DFT results

r2SCAN+D4 predicts that a (01-18)-oriented surface of lithium fluoride (Li4F3) [R-3m] has a surface energy of 0.39 J/m².
DFT-r2SCAN gives a (001)-oriented surface of InAsTe3 [P21/m] an ionization energy of 5.33 eV.
DFT-r2SCAN predicts that interstitial H in WC-type NbN [P-6m2] has a binding energy of one added H atom of -0.75 eV, a volume that one added H atom takes up of 2.5 Å³ and a change of the cell's net moment with one H atom added of 0.00 μB.
DFT-r2SCAN gives the (111) surface of α′-Ag3In [Pm-3m] (remark: on (111), nearest to Ag) a barrier to splitting gaseous H2 in r2SCAN of 1.38 eV and a transition-state energy for splitting H2 in r2SCAN of 1.38 eV.
DFT-r2SCAN predicts that a neutral Ni vacancy in CoNiPt2 [P4/mmm] has a change of the net moment by a vacancy of -0.73 μB.
DFT-HSE06 gives Na2SiO3 [Cmc21] a computed least direct gap of 5.99 eV, a density of 2.62 g/cm³ and an energy above competing phases of -46 meV/atom. Experimentally, it has a density of 2.614 g/cm³.
DFT (LDA) gives MnP-type NiSi [Pnma] a computed band gap of 0.00 eV. When it is measured, the band gap is 0 eV (metallic, no gap).
DFT-r2SCAN predicts that hafnium zirconium oxide (HfZr3O) [Pm-3m] has a density of 8.34 g/cm³, an energy above competing phases of 38 meV/atom, a cohesive energy of 6.44 eV/atom and a states at Fermi level of 0.68 per eV per atom.
DFT-r2SCAN predicts that KY2CuS4 [Cmcm] has a magnetic moment of 0.00 μB per atom.
r2SCAN+rVV10 gives silver mercury indium telluride (AgHg2InTe4) [I-42m] a formation energy of -0.24 eV per atom.
DFT-r2SCAN gives K2UOS3 [Immm] a density of 3.95 g/cm³, an energy above competing phases of 47 meV/atom and a cohesive energy of 4.57 eV/atom.
HSEsol predicts that K7Ca8Bi8CrCl48 [P1] has a density of 2.96 g/cm³ and an energy above competing phases of 30 meV/atom.
B3LYP predicts that ordered In0.4375Ga1.5Al0.0625O3 [Cm] has a density of 5.66 g/cm³ and an energy above competing phases of 99 meV/atom.
DFT-r2SCAN predicts that the (210) surface of CoB [Pnma] (remark: on (210), next to B and Co) has an energy of NH3's fragments side by side in r2SCAN of -1.22 eV.
DFT-r2SCAN gives Ga2SnS [I-42d] a bulk modulus of 53 GPa.
DFT-r2SCAN predicts that the Ba-Pd-Ag compound BaPd3Ag2 [P6/mmm] has a magnetic moment of 0.00 μB per atom.
r2SCAN+rVV10 gives Zn3Te2Se [Cc] a computed least direct gap of 1.72 eV.
DD-RSH-CAM with spin-orbit coupling predicts that AgC3O3N2H3S [P21/c] has a computed band gap of 7.25 eV.
r2SCANh predicts that Ca8In16O31Se [R3m] has a formation energy of -2.20 eV per atom.
DFT-HSE06 predicts that orthorhombic LaInO3 has a computed least direct gap of 4.38 eV and a computed band gap with spin-orbit coupling of 4.38 eV.
DD-r2SCANH with spin-orbit coupling predicts that aluminum tantalum oxide (AlTaO4) [C2/m] has an excess of the least direct gap over the band gap by DD-r2SCANH of 0.32 eV.
DFT-r2SCAN predicts that a (100)-oriented surface of Fe-Ga-Al compound FeGaAl [Pmmm] has a surface energy of 1.72 J/m².
DFT-r2SCAN predicts that an isolated Pt solute atom in hafnium nitride (Hf6N5) [C2/m] has a heat of solution of Pt of 1.63 eV, a heat of solution of Pt at saturation of 3.88 eV and a change of volume by one atom of Pt of 5.2 Å³.
r2SCAN+rVV10 predicts that NaErP2S6 [P-1] has a formation energy of -1.09 eV per atom.
DFT-r2SCAN gives a (102)-oriented surface of ordered Mg0.5Cd0.5GeP2 [I-4] a surface energy of 0.80 J/m².
HSE06's gap, shifted by Allen-Heine-Cardona theory (r2SCAN) and a learned potential's expansion (of a structure that only it relaxed) gives ordered Sc0.125Ga0.875N [Cm] a band gap at 300 K, with r2SCAN's phonons of 3.05 eV.
r2SCAN+rVV10 predicts that CaGe2O5 [P-1] has a density of 4.90 g/cm³, an energy above competing phases of 7 meV/atom and a cohesive energy of 5.42 eV/atom. In experiments on CaGe2O5 (phase not stated), the density is 4.86 g/cm³.
r2SCAN+rVV10 predicts that magnesium ruthenium boride (MgRuB) [P6222] has a formation energy of 0.03 eV per atom.
DFT-r2SCAN predicts that a (0001)-oriented surface of Pt-Ag compound PtAg5 [P-62m] (remark: on the PtAg2 side of (0001), with the saddle 0.32 eV below the gas) has a barrier to splitting gaseous H2S in r2SCAN of 0.00 eV.
DFT-HSE06 gives bixbyite In2O3 [Ia-3] a computed least direct gap of 2.60 eV. Experimentally, In2O3 (Ia-3) has an optical gap of 3.75 eV (cubic bixbyite).
DD-RSH-CAM with spin-orbit coupling predicts that GaGeSe [R-3m] has a computed excess of the least direct gap over the band gap by DD-RSH-CAM of 0.00 eV.
DFT-r2SCAN predicts that the Sc-Pt-Cu compound ScPtCu2 [Pmmn] has a magnetic moment of 0.00 μB per atom.